Computed values

Sb5TeY6 [C2/m] by r2SCAN+rVV10 => average atomic basin volume of yttrium from Bader analysis 16.8 Å³, average atomic basin volume of antimony from Bader analysis 42.2 Å³, average atomic basin volume of tellurium from Bader analysis 41.3 Å³
Ir3Mg [Cmmm] by r2SCAN => average atomic basin volume of magnesium from Bader analysis 4.8 Å³, average atomic basin volume of iridium from Bader analysis 17.6 Å³
Ba2InRhO6 [Fm-3m] by r2SCAN => average atomic basin volume of barium from Bader analysis 21.6 Å³, average atomic basin volume of indium from Bader analysis 10.7 Å³, average atomic basin volume of rhodium from Bader analysis 10.0 Å³, average atomic basin volume of oxygen from Bader analysis 12.4 Å³
As2Mg2Zn [Ibam] by r2SCAN => average atomic basin volume of magnesium from Bader analysis 6.7 Å³, average atomic basin volume of zinc from Bader analysis 14.7 Å³, average atomic basin volume of arsenic from Bader analysis 35.3 Å³